* titanium dioxide (TiO2) [P4_2/nmc], on the lattice of ZrO2: HSE03 calculated bandgap energy 2.79 eV; vs measured: unstrained TiO2 (phase not stated): band gap = 3.03 eV (300 K)
* LiSbO2 [P4mm]: PBE+D3(BJ) V/N 13.9 Å3/atom